Calculated properties

wurtzite GaN in P63mc, Cd on Ga's site next to a vacancy of Ga, net spin 2 μB at charge 0 and 3 μB at charge -1, in a metastable form at charge 0
functional: HSE06
remark: the same atoms are lower as another defect; may be a broken-symmetry spin state; the spin is unsure; the carrier's state changes on the way, so the curve is extrapolated; the carrier changes its orbital on the way; such barriers missed their lab check, and real ones can be far lower
Marcus barrier for electron capture in charge state 0: 1.54 eV

4H-SiC, Ti_Si-H_i complex, quasi-cubic (k) Si site, total magnetic moment 1 μB for q = 0 and 0 μB for q = -1, metastable configuration for q = 0
functional: HISS
remark: one charge is never the lowest (negative U); a lower electronic state was found; other motions may carry the capture; the carrier moves to other atoms on the way, and a lower barrier may exist; one vibration describes it poorly; such barriers missed their lab check, and real ones can be far lower
ΔE_b for h⁺ capture (Marcus), initial charge state -1: 0.01 eV

bixbyite In2O3 in Ia-3, Br on O's site, net spin 0 μB at charge +3 and 1 μB at charge +2
functional: HISS
remark: a lower electronic state was found; such barriers missed their lab check, and real ones can be far lower
Marcus barrier for electron capture in charge state +3: 0.03 eV

α-Al2O3 in R-3c, rhombohedral, La_Al, total magnetization (μB): 1 for q = +1, 0 for q = 0
functional: HSE06
remark: the carrier changes its orbital on the way; such barriers missed their lab check, and real ones can be far lower
ΔE_b for h⁺ capture (Marcus), initial charge state 0: 0.05 eV

diamond cubic Si, Ga_Si-S_Si complex, total magnetization (μB): 0 for q = +1, 1 for q = 0
functional: DD-r2SCAN
remark: such barriers missed their lab check, and real ones can be far lower
Marcus barrier for electron capture in charge state +1: 0.24 eV

beta-Ga2O3, Be_Ga, Ga site with O coordination number 4 and average bond distance 1.84 Å, supercell moment 2 μB for charge +1, 1 μB for charge 0
functional: DD-r2SCAN
remark: the same atoms are lower as another defect; the carrier changes its orbital on the way; such barriers missed their lab check, and real ones can be far lower
Marcus barrier for electron capture in charge state +1: 1.38 eV

baddeleyite (ZrO2), Zn_Zr, total magnetization (μB): 1 for q = -1, 0 for q = -2
functional: HISS
remark: one charge is never the lowest (negative U); the host also self-traps holes; such barriers missed their lab check, and real ones can be far lower
ΔE_b for h⁺ capture (Marcus), initial charge state -2: 0.00 eV

rutile GeO2, Tc_Ge, total magnetization (μB): 1 for q = +2, 2 for q = +1
functional: HSE06
remark: such barriers missed their lab check, and real ones can be far lower
Marcus barrier for electron capture in charge state +2: 1.86 eV
classical barrier for hole capture at charge state +1 (configuration-coordinate diagram): 0.01 eV
ΔE_b for h⁺ capture (Marcus), initial charge state +1: 0.01 eV

HfZrO4 in Pc, monoclinic, S_O, at an O site coordinated by 2 Hf and 1 Zr (mean distance 2.11 Å), magnetic moment 1 μB in charge state +3 and 0 μB in charge state +2, metastable configuration in charge state +2
functional: HISS
remark: one charge is never the lowest (negative U); the carrier changes its orbital on the way; such barriers missed their lab check, and real ones can be far lower
Marcus barrier for electron capture in charge state +3: 2.13 eV

diamond-cubic Ge in Fd-3m, cubic, Ga_Ge-In_Ge complex, total magnetization (μB): 1 for q = -1, 0 for q = -2
functional: DD-r2SCAN
remark: the pair isn't bound at some charges; from an extrapolated curve; such barriers missed their lab check, and real ones can be far lower
Marcus barrier for electron capture in charge state -1: 0.07 eV
classical barrier for hole capture at charge state -2 (configuration-coordinate diagram): 0.17 eV
ΔE_b for h⁺ capture (Marcus), initial charge state -2: 0.12 eV

A-type La2O3, O_i, overall spin moment 0 μB when the defect charge is 0, 1 μB when it is -1, metastable arrangement when it is 0
functional: HSE06
remark: a lower electronic state was found; one charge is never the lowest (negative U); one vibration describes it poorly; the host also self-traps holes; from an extrapolated curve; such barriers missed their lab check, and real ones can be far lower
ΔE_b for h⁺ capture (Marcus), initial charge state -1: 0.12 eV

monoclinic HfO2 in P21/c, monoclinic, Mg_Hf-H_i complex, total magnetization (μB): 0 for q = +1, 1 for q = 0
functional: HSE06
remark: one charge is never the lowest (negative U); one vibration describes it poorly; the host also self-traps holes; from an extrapolated curve; such barriers missed their lab check, and real ones can be far lower
ΔE_b for h⁺ capture (Marcus), initial charge state 0: 0.34 eV